First-principles data

Yb2Si2O7, (110) film, about 11 Å thick, with Se for the outermost O / PBEsol (remark: 4f levels left out) / EA 3.26 eV
(11-20)-oriented HgGa4As4S surface (R3m), 4.0 Å thin film / AM05 (remark: doubtful: the cells may differ in a second way, such as a distortion that only some of them made, so their differences needn't come from the stated change) / EA 3.55 eV
(11-20)-oriented KZnSb surface (P6_3/mmc), 9.0 Å thin film / HSE06 / EA 2.50 eV
PuBr3-type NdBr3, ultrathin sheet, 2 ML / HSE06+D3(BJ) / EA 4.86 eV
(010)-oriented Fe2P2O7 surface (C2/m), 8.0 Å thin film / PBEsol / EA 4.61 eV
Ca2In2S5 (P-3m1), ultrathin sheet, 2 ML / rVV10 / EA 5.23 eV
TeSO4 (Ima2), (100) surface, 9.9 Å film / BEEF-vdW / EA 4.57 eV
(100)-oriented ordered Mg0.2Cd0.4Hg0.4Te surface (Imm2), 9.2 Å thin film / r2SCAN / EA 4.00 eV
LiSn3BiTe5, (11-20) film, about 9 Å thick (on the ordered crystal's own axes) / HSE03 / EA 3.89 eV
Sn3Pt2S10 (C2/m), ultrathin sheet, 2 ML / mBEEF / EA 4.92 eV
(100)-oriented Li2EuGeS4 surface (I-42m), 16.2 Å thin film / HISS / EA 4.12 eV
Rb2ZrBr6, slab model of the (111) surface, ~12 Å thick, indexed on the ordered crystal's axes / HSE06 / EA 3.14 eV
(010)-oriented Sr2FeTaO6 surface (P2_1/c), 8.4 Å thin film / HSE06 (remark: not the ground state) / EA 3.60 eV
AcTlI, neutral thallium on the iodine site in a sheet, 24 atoms/cell / PBEsol / EA 3.66 eV
(010)-oriented Cd2ZnSeTe2 surface (Cm), 4.4 Å thin film / HSE03 / EA 3.21 eV
CoCl3 (C2/m), ultrathin sheet, 2 ML / r2SCAN+rVV10 / EA 5.42 eV